amorphous Ta0.54Nb0.46Ox | r2SCAN+rVV10 (remark: a learned potential made the glass; the cells have voids; this method failed its lab check; its conductivities tend to be low) | k_AF (T = 300 K) 0.640 W/m·K | thermal diffusivity α at 300 K 0.314 mm²/s
amorphous SnZrOx (Sn:Zr = 77:23) | r2SCAN+rVV10 (remark: a learned potential made the glass; this method failed its lab check; its conductivities tend to be low) | k_AF (T = 300 K) 0.866 W/m·K | thermal diffusivity α at 300 K 0.355 mm²/s
amorphous Ta0.5Ti0.32Bi0.18O2.16 | r2SCAN+rVV10 (remark: a learned potential made the glass; this method failed its lab check; its conductivities tend to be low) | k_AF (T = 300 K) 0.730 W/m·K | thermal diffusivity α at 300 K 0.314 mm²/s
amorphous Si55P30K15 oxide | r2SCAN+rVV10 (remark: a learned potential made the glass; the cells have voids; this method failed its lab check; its conductivities tend to be low) | k_AF (T = 300 K) 0.636 W/m·K | thermal diffusivity α at 300 K 0.383 mm²/s
amorphous silicon barium lanthanum oxynitride (Si0.61Ba0.26La0.13O1.368N0.204) | r2SCAN+rVV10 (remark: a learned potential made the glass; this method failed its lab check; its conductivities tend to be low) | k_AF (T = 300 K) 0.557 W/m·K | thermal diffusivity α at 300 K 0.308 mm²/s
amorphous Al0.47Hf0.36La0.17O1.68 | r2SCAN+rVV10 (remark: a learned potential made the glass; this method failed its lab check; its conductivities tend to be low) | k_AF (T = 300 K) 0.803 W/m·K | thermal diffusivity α at 300 K 0.343 mm²/s
amorphous C58H42 at 2.461 g/cm³ | r2SCAN+rVV10 (remark: a learned potential made the glass; the glass is under strong stress; this method failed its lab check; its conductivities tend to be low) | k_AF (T = 300 K) 1.56 W/m·K | thermal diffusivity α at 300 K 0.777 mm²/s
amorphous Mg38Al31Si31 oxide | r2SCAN+rVV10 (remark: a learned potential made the glass; this method failed its lab check; its conductivities tend to be low) | k_AF (T = 300 K) 1.18 W/m·K | thermal diffusivity α at 300 K 0.517 mm²/s